Formula & Symmetry & System & Theory & Remark & Result \\
\hline
Ni$_{5}$AlSe$_{2}$ & I4/mmm, tetragonal & atomically thin sheet, 3 monolayers & rVV10 & - & electronic DOS in a window of about ±0.2 eV centered on the Fermi energy 0.531 states/eV per atom \\
LaAgZn$_{2}$ & Pnma, orthorhombic & - & PBEsol & - & enthalpy of formation -0.3 eV/atom \\
Zr3Ta3Si2Ge & P-62m & - & PET-OMAD-S (machine-learned potential) & - & bulk modulus 158 GPa \\
WMoSeTe$_{3}$ & P$\bar{6}$m2, hexagonal & vanadium substituting for W (next to 6 Te), on 1 of 6 sublattice sites & r2SCAN+rVV10 & - & substitution energy E$_{sub}$ -0.6 eV \\
Mn$_{2}$FePtNi$_{4}$ & Cmmm, orthorhombic & - & LDA & - & electronic DOS in a window of about ±0.4 eV centered on the Fermi energy 1.180 states/eV per atom; spin polarization ratio near the Fermi energy -4.78 %; largest local magnetic moment (spin contribution) 3.218 Bohr magnetons \\
Y$_{3}$PtPd$_{2}$Sn$_{3}$ & P$\bar{6}$2m, hexagonal & - & BEEF-vdW & - & electronic DOS in a window of about ±0.2 eV centered on the Fermi energy 0.355 states/eV per atom \\
Cs3Rb2I5 & C2/m & (100) surface, 7.6 Å film & HISS & - & IP 5.7 eV \\
Li2PtF6 & P42/mnm & neutral H interstitial, 36-atom cell & HSE06 & - & theoretical maximum bandgap in the neighbourhood of the Fermi energy 2.510 eV; theoretical E$_{LUMO}$ − E$_{HOMO}$ 0.000 eV; net spin magnetization integrated over the cell 1 Bohr magnetons; largest local magnetic moment (spin contribution) 0.361 Bohr magnetons \\
WMo$_{2}$VTe$_{8}$ & P$\bar{6}$m2, hexagonal & neutral H in an interstitial position, 36-atom cell, μ$_{i}$ = μ$_{i}$(pure element) & rVV10 & - & E$_{f}$ -0.2 eV \\
SrInP & P4/nmm, tetragonal & - & PBEsol & - & electronic DOS in a window of about ±0.2 eV centered on the Fermi energy 0.266 states/eV per atom; Hill shear modulus 24.73 GPa; Hill Young's modulus E$_{H}$ 61.42 GPa; single-crystal elastic constant C11 72.39 GPa; single-crystal elastic constant C12 39.49 GPa; single-crystal elastic constant C13 10.24 GPa \\
Sc$_{2}$Au$_{2}$Zn$_{3}$ & C2/m, monoclinic & neutral native Zn interstitial, cell size N$_{atoms}$ = 28 & HSE06 & - & electronic DOS in a window of about ±0.4 eV centered on the Fermi energy 0.353 states/eV per atom \\
CrFeSb$_{4}$(110) slab & P2/m, monoclinic & slab thickness = 11.1 Å & HSE06 & doubtful: it includes the strain energy of another functional's geometry & E$_{surf}$ 0.3 J/m^2 \\
In$_{3}$GaNAs$_{3}$(010) slab & Cm, monoclinic & slab thickness = 10.1 Å & r2SCAN & - & E$_{surf}$ 0.4 J/m^2 \\
RbLiPbCl$_{6}$(11$\bar{2}$0) slab & P312, trigonal & slab thickness = 9.9 Å & PBEsol & - & theoretical band-gap energy 1.0 eV \\
IrAsTe(001) slab & P2$_{1}$3, cubic & slab thickness = 12.3 Å & HSE06 & - & theoretical band-gap energy 0.8 eV \\
Zr$_{6}$In$_{2}$N & Fm$\bar{3}$m, cubic & O substituting for N, on 1 of 4 sublattice sites & r2SCAN+D3(BJ)-ATM & - & substitution energy E$_{sub}$ -2.0 eV \\
Li$_{3}$AlCu$_{12}$ & Im$\bar{3}$m, cubic & - & PBEsol & - & cell volume per atom 12 Å^3/atom \\
TaWS$_{2}$Se$_{2}$ & R3m, rhombohedral & Te substituting for Se (next to 3 W), on 1 of 8 sublattice sites & r2SCAN & doubtful: it includes the strain energy of another functional's geometry & substitution energy E$_{sub}$ 0.8 eV \\
Cs$_{3}$RbAu$_{2}$P$_{2}$ & Pm, monoclinic & neutral vacant P site (6-fold site), cell size N$_{atoms}$ = 32 & PBEsol & doubtful & net spin magnetization integrated over the cell 0.249 Bohr magnetons; largest local magnetic moment (spin contribution) 0.006 Bohr magnetons \\
Pt$_{2}$Ag(100) slab & P2$_{1}$/m, monoclinic & slab thickness = 8.1 Å & HSE06 & - & electronic DOS in a window of about ±0.2 eV centered on the Fermi energy 0.777 states/eV per atom \\
ZrPtSSe$_{3}$ & Pm, monoclinic & atomically thin sheet, layer number N = 1 & rVV10 & - & effective mass of electrons 0.41 m_0 \\
MgAl$_{2}$HfO$_{6}$ & R3, rhombohedral & - & r2SCAN-L & - & effective mass of electrons 0.87 m_0 \\
MgNi$_{2}$P$_{2}$ & I4/mmm, tetragonal & Cu substituting for Ni, on 1 of 10 sublattice sites & HSE06 & doubtful: it includes the strain energy of another functional's geometry & substitution energy E$_{sub}$ 0.9 eV \\
Ti$_{2}$ZnO & Cmcm, orthorhombic & - & MACE-MPA-0 (machine-learned potential) & without LO-TO splitting & top zone-centre optical mode 368 cm^-1 \\
In$_{3}$Al$_{5}$N$_{8}$ & Cm, monoclinic & Mg substituting for Al (site 4 of 5), on 1 of 10 sublattice sites & rSCAN & - & theoretical maximum bandgap in the neighbourhood of the Fermi energy 2.080 eV; theoretical E$_{LUMO}$ − E$_{HOMO}$ 0.000 eV \\
TaWIr$_{6}$ & P4/mmm, tetragonal & neutral vacant Ir site (site 2 of 2), 32-atom cell, μ$_{i}$ = μ$_{i}$(pure element) & HSE06 & doubtful: it includes the strain energy of another functional's geometry & E$_{f}$ 3.2 eV \\
TaMo$_{4}$CN$_{4}$ & P3m1, trigonal & - & WC & - & electronic DOS in a window of about ±0.4 eV centered on the Fermi energy 0.407 states/eV per atom \\
Sc$_{6}$Ag$_{5}$Sn(001) slab & Immm, orthorhombic & slab thickness = 21.7 Å & MACE-MPA-0 (machine-learned potential) & - & E$_{surf}$ 1.1 J/m^2 \\
K$_{2}$RuBr$_{6}$(110) slab & C2/m, monoclinic & slab thickness = 11.7 Å & PBEsol & - & total magnetic moment per atom 0.2 μB per atom \\
Ag2SnS2Te & Cmc21 & (100) surface, 6.1 Å film & GAM & - & CBM depth below vacuum 4.0 eV \\
MgZrCo$_{4}$ & F$\bar{4}$3m, cubic & neutral vacant Co site, cell size N$_{atoms}$ = 24 & HSE06 & doubtful & net spin magnetization integrated over the cell 22.92 Bohr magnetons \\
BaSn$_{2}$Te$_{3}$ & Pmc2$_{1}$, orthorhombic & neutral vacant Ba site, 24-atom cell, μ$_{i}$ = μ$_{i}$(pure element) & LAK & doubtful: it includes the strain energy of another functional's geometry & E$_{f}$ 4.2 eV \\